Relaxed structures from a DFT study of the ligand transfer F* + BCl3 → Cl* + BFCl2, which hands Cl to a top Al atom (originally bonded to 5 F) on α-AlF3(11-20)

They can include metastable forms and reference structures, such as a clean host or a free molecule. Learned potentials proposed many of the starting structures, and made any amorphous part.

A slab (Al32BCl3F96), relaxed in r2SCAN+rVV10 with the first 20 atoms held:
132
Lattice="11.8504 0 0 4.3882 11.694 0 0 0 25" pbc="T T F"
F 0.965 1.328 6.005
F 8.915 1.521 6.021
F 5.028 4.251 6.005
F 12.96 4.435 6.013
F 9.062 7.156 6.022
F 5.164 7.356 6.008
F 13.143 10.1 6.006
F 9.213 10.267 6
F 6.961 2.878 6.901
F 11.018 5.801 6.902
F 15.077 8.724 6.902
F 7.287 11.648 6.902
Al 1.901 1.391 7.354
Al 7.961 1.445 7.357
Al 5.964 4.315 7.354
Al 12.016 4.366 7.356
Al 10.017 7.234 7.358
Al 4.225 7.288 7.354
Al 8.283 10.21 7.353
Al 14.081 10.161 7.354
F 12.882 2.877 7.972
F 5.092 5.801 7.971
F 9.156 8.725 7.973
F 13.214 11.649 7.975
F 6.49 0.76 8.11
F 3.364 2.07 8.13
F 10.553 3.693 8.142
F 7.423 4.996 8.141
F 2.763 6.611 8.138
F 11.486 7.907 8.129
F 6.826 9.538 8.145
F 15.546 10.842 8.127
F 8.872 11.106 8.746
F 1.318 0.501 8.759
F 8.539 2.339 8.757
F 5.371 3.427 8.757
F 12.6 5.254 8.762
F 9.439 6.347 8.767
F 4.822 8.176 8.76
F 13.497 9.266 8.754
F 10.858 1.422 9.234
F 3.057 4.336 9.239
F 11.184 10.18 9.209
F 7.134 7.272 9.25
Al 10.301 11.672 9.647
Al 3.949 2.846 9.665
Al 9.959 2.902 9.674
Al 8.014 5.78 9.678
Al 14.023 5.825 9.669
Al 12.068 8.696 9.657
Al 6.242 8.758 9.68
Al 16.13 11.626 9.662
F 4.932 1.413 10.114
F 8.984 4.341 10.137
F 13.048 7.262 10.125
F 5.252 10.188 10.127
F 7.325 0.599 10.541
F 2.547 2.224 10.585
F 11.361 3.533 10.59
F 6.597 5.166 10.581
F 3.576 6.442 10.589
F 10.672 8.074 10.586
F 7.636 9.382 10.611
F 14.718 11.004 10.564
F 9.328 2.05 11.142
F 12.688 9.54 11.137
F 9.685 10.819 11.116
F 0.513 0.765 11.154
F 4.562 3.69 11.153
F 13.398 4.989 11.162
F 8.65 6.617 11.167
F 5.612 7.914 11.162
F 6.939 2.878 11.576
F 11.034 5.815 11.644
F 15.082 8.724 11.579
F 7.287 11.652 11.612
Al 14.098 10.16 12.037
Al 1.92 1.385 12.069
Al 7.901 1.425 12.054
Al 5.973 4.309 12.054
Al 11.991 4.358 12.073
Al 4.199 7.291 12.062
Al 10.056 7.255 12.082
Al 8.301 10.244 12.084
F 12.885 2.874 12.498
F 5.079 5.799 12.501
F 9.177 8.742 12.515
F 13.193 11.63 12.491
F 6.455 0.835 12.898
F 3.335 1.959 13
F 10.582 3.782 12.999
F 7.395 4.887 12.964
F 2.766 6.746 13
F 11.473 7.857 13.008
F 6.894 9.663 13.03
F 15.521 10.724 12.959
F 8.5 2.267 13.53
F 13.547 9.321 13.55
F 8.924 11.066 13.55
F 1.315 0.611 13.604
F 5.397 3.527 13.595
F 12.586 5.128 13.613
F 9.46 6.456 13.608
F 4.788 8.077 13.594
F 7.131 7.269 13.746
F 10.817 1.391 13.771
F 3.08 4.356 13.76
F 11.211 10.178 13.949
Al 3.938 2.859 14.383
Al 9.937 2.877 14.374
Al 2.19 5.811 14.374
Al 7.987 5.773 14.361
Al 6.248 8.741 14.379
Al 12.125 8.718 14.428
Al 16.091 11.61 14.369
Al 5.998 0.057 14.469
F 8.973 4.339 14.826
F 5.262 10.188 14.825
F 4.933 1.451 14.893
F 12.958 7.208 14.876
F 7.344 0.611 15.292
F 10.599 8.257 15.456
F 2.99 2.832 15.731
F 10.843 2.917 15.749
F 7.073 5.734 15.728
F 3.102 5.923 15.737
F 15.165 11.5 15.726
F 7.082 8.712 15.798
Cl 9.575 10.564 16.444
Cl 12.529 9.613 16.535
B 10.687 9.079 16.688
Cl 10.302 8.158 18.126

A slab (Al32BCl3F96), relaxed in r2SCAN+rVV10 with the first 20 atoms held:
132
Lattice="11.8504 0 0 4.3882 11.694 0 0 0 25" pbc="T T F"
F 0.965 1.328 6.005
F 8.915 1.521 6.021
F 5.028 4.251 6.005
F 12.96 4.435 6.013
F 9.062 7.156 6.022
F 5.164 7.356 6.008
F 13.143 10.1 6.006
F 9.213 10.267 6
F 6.961 2.878 6.901
F 11.018 5.801 6.902
F 15.077 8.724 6.902
F 7.287 11.648 6.902
Al 1.901 1.391 7.354
Al 7.961 1.445 7.357
Al 5.964 4.315 7.354
Al 12.016 4.366 7.356
Al 10.017 7.234 7.358
Al 4.225 7.288 7.354
Al 8.283 10.21 7.353
Al 14.081 10.161 7.354
F 12.884 2.877 7.973
F 5.096 5.802 7.973
F 9.155 8.726 7.973
F 13.21 11.647 7.973
F 6.497 0.766 8.137
F 3.369 2.064 8.126
F 10.557 3.696 8.149
F 7.425 4.99 8.141
F 2.755 6.604 8.108
F 11.482 7.914 8.131
F 6.824 9.535 8.14
F 15.544 10.845 8.126
F 4.813 8.185 8.749
F 1.316 0.499 8.754
F 8.551 2.333 8.765
F 5.38 3.421 8.756
F 12.599 5.257 8.754
F 9.437 6.348 8.767
F 13.489 9.272 8.757
F 8.873 11.101 8.757
F 10.858 1.426 9.24
F 3.064 4.332 9.211
F 7.127 7.263 9.24
F 11.177 10.184 9.237
Al 14.03 5.824 9.649
Al 3.952 2.851 9.656
Al 9.975 2.913 9.683
Al 8.011 5.776 9.675
Al 6.23 8.748 9.672
Al 12.066 8.691 9.663
Al 16.128 11.626 9.662
Al 10.294 11.674 9.668
F 4.928 1.415 10.122
F 8.987 4.342 10.136
F 13.05 7.26 10.116
F 5.252 10.189 10.126
F 3.599 6.446 10.527
F 7.303 0.606 10.594
F 2.553 2.228 10.578
F 11.368 3.533 10.619
F 6.608 5.151 10.592
F 10.669 8.069 10.591
F 7.637 9.37 10.591
F 14.709 11.01 10.559
F 0.521 0.777 11.139
F 4.567 3.688 11.145
F 13.417 4.971 11.125
F 5.596 7.899 11.136
F 12.671 9.539 11.149
F 9.341 2.07 11.166
F 8.636 6.613 11.166
F 9.674 10.837 11.161
F 6.953 2.878 11.624
F 11.022 5.803 11.624
F 15.048 8.72 11.553
F 7.303 11.65 11.603
Al 4.166 7.277 12.042
Al 14.09 10.154 12.034
Al 1.932 1.39 12.055
Al 7.935 1.444 12.072
Al 5.964 4.316 12.066
Al 12.037 4.393 12.097
Al 10.046 7.234 12.079
Al 8.266 10.21 12.07
F 12.914 2.882 12.512
F 5.06 5.791 12.488
F 9.165 8.73 12.507
F 13.207 11.645 12.493
F 2.713 6.665 12.863
F 15.515 10.729 12.932
F 6.518 0.882 13.02
F 3.361 1.95 13
F 10.629 3.813 13.037
F 7.37 4.877 13.014
F 11.469 7.795 13.013
F 6.856 9.639 12.995
F 1.322 0.545 13.538
F 4.761 8.141 13.507
F 8.536 2.218 13.607
F 5.365 3.508 13.584
F 12.644 5.219 13.579
F 9.433 6.468 13.612
F 13.525 9.377 13.58
F 8.858 11.006 13.612
F 10.885 1.433 13.759
F 7.065 7.236 13.773
F 11.201 10.185 13.785
F 2.988 4.242 13.943
Al 16.085 11.602 14.34
Al 3.954 2.826 14.43
Al 9.986 2.9 14.393
Al 7.983 5.782 14.397
Al 2.301 5.889 14.445
Al 6.205 8.731 14.365
Al 12.088 8.695 14.389
Al 10.32 11.65 14.394
F 8.989 4.338 14.826
F 5.226 10.184 14.83
F 4.918 1.413 14.902
F 13.137 7.311 14.889
F 3.74 6.369 15.159
F 11.161 8.628 15.748
F 7.14 8.814 15.719
F 15.118 11.53 15.672
F 6.807 0.017 15.784
Cl 2.201 2 15.833
F 10.819 2.885 15.812
F 7.157 5.759 15.816
F 4.127 3.693 16.085
Cl 13.542 4.899 16.589
B 2.885 3.485 16.86
Cl 3.191 3.133 18.543

A slab (Al32ClF95), relaxed in r2SCAN+rVV10 with the first 20 atoms held:
128
Lattice="11.8504 0 0 4.3882 11.694 0 0 0 25" pbc="T T F"
F 0.965 1.328 6.005
F 8.915 1.521 6.021
F 5.028 4.251 6.005
F 12.96 4.435 6.013
F 9.062 7.156 6.022
F 5.164 7.356 6.008
F 13.143 10.1 6.006
F 9.213 10.267 6
F 6.961 2.878 6.901
F 11.018 5.801 6.902
F 15.077 8.724 6.902
F 7.287 11.648 6.902
Al 1.901 1.391 7.354
Al 7.961 1.445 7.357
Al 5.964 4.315 7.354
Al 12.016 4.366 7.356
Al 10.017 7.234 7.358
Al 4.225 7.288 7.354
Al 8.283 10.21 7.353
Al 14.081 10.161 7.354
F 12.882 2.877 7.973
F 5.094 5.802 7.972
F 9.154 8.725 7.973
F 13.212 11.648 7.973
F 6.496 0.766 8.133
F 3.366 2.071 8.124
F 10.552 3.688 8.133
F 7.426 4.989 8.135
F 2.76 6.609 8.125
F 11.483 7.916 8.129
F 6.82 9.532 8.128
F 15.544 10.839 8.13
F 1.313 0.5 8.756
F 8.543 2.333 8.764
F 5.375 3.424 8.755
F 12.602 5.256 8.758
F 9.435 6.346 8.764
F 4.812 8.179 8.756
F 13.492 9.271 8.757
F 8.875 11.102 8.754
F 10.852 1.416 9.237
F 3.064 4.341 9.232
F 7.122 7.259 9.235
F 11.184 10.189 9.238
Al 3.949 2.852 9.662
Al 9.969 2.906 9.67
Al 8.009 5.771 9.67
Al 14.028 5.83 9.662
Al 12.068 8.698 9.665
Al 6.238 8.751 9.663
Al 16.127 11.62 9.665
Al 10.297 11.678 9.667
F 4.926 1.417 10.121
F 8.99 4.339 10.129
F 13.048 7.264 10.121
F 5.258 10.186 10.121
F 7.309 0.61 10.586
F 2.538 2.224 10.563
F 11.378 3.529 10.577
F 6.606 5.146 10.585
F 3.586 6.457 10.566
F 10.661 8.072 10.572
F 7.646 9.372 10.571
F 14.721 10.997 10.576
F 4.573 3.688 11.15
F 13.409 4.992 11.15
F 5.616 7.913 11.148
F 0.51 0.763 11.151
F 9.343 2.069 11.158
F 8.63 6.61 11.157
F 12.691 9.534 11.154
F 9.672 10.841 11.154
F 6.956 2.877 11.623
F 11.021 5.801 11.602
F 15.077 8.728 11.598
F 7.281 11.64 11.592
Al 1.922 1.386 12.052
Al 7.939 1.444 12.072
Al 5.973 4.312 12.071
Al 12.006 4.369 12.063
Al 10.04 7.234 12.06
Al 4.206 7.293 12.054
Al 8.264 10.211 12.058
Al 14.098 10.159 12.064
F 12.892 2.877 12.489
F 5.085 5.802 12.49
F 9.156 8.726 12.492
F 13.212 11.647 12.496
F 3.362 1.951 12.937
F 6.523 0.869 12.996
F 10.581 3.797 12.97
F 7.39 4.884 12.995
F 2.773 6.717 12.951
F 11.469 7.807 12.961
F 6.844 9.634 12.969
F 15.519 10.734 12.977
F 1.346 0.604 13.589
F 8.533 2.222 13.607
F 5.375 3.533 13.603
F 12.589 5.158 13.598
F 9.456 6.457 13.597
F 4.787 8.084 13.581
F 13.512 9.372 13.599
F 8.844 10.998 13.595
F 3.041 4.327 13.732
F 10.865 1.42 13.752
F 7.112 7.255 13.763
F 11.184 10.187 13.767
Al 3.907 2.836 14.358
Al 10 2.907 14.373
Al 2.217 5.83 14.369
Al 8 5.781 14.386
Al 6.25 8.747 14.372
Al 12.045 8.692 14.368
Al 16.122 11.629 14.372
Al 10.299 11.668 14.385
F 4.923 1.424 14.832
F 8.997 4.339 14.825
F 13.058 7.258 14.827
F 5.256 10.185 14.825
F 2.88 2.698 15.637
F 10.947 2.983 15.714
F 11.084 8.585 15.697
F 7.195 8.823 15.716
F 15.197 11.582 15.73
F 6.8 0 15.766
F 7.114 5.745 15.769
Cl 3.503 5.943 16.031
